1. CHf3Sc2Si3 (P6_3/mcm): DFT (r2SCAN) calculated band-gap energy 0.00 eV
2. copper chromium telluride (CuCr2Te4) (Fd-3m), (210) surface: DFT (r2SCAN) E_surf 0.63 J/m^2
3. yttrium silver telluride (YAgTe2) (R3m), temperature: 900, bands: hse06, carriers: holes, doping: 19: strained cells' levels (r²SCAN, without spin-orbit coupling) DP constant for holes 2.0 eV
4. LaSc2RhTe6 (Cmc21): hybrid DFT (HSE06) calculated band-gap energy 1.19 eV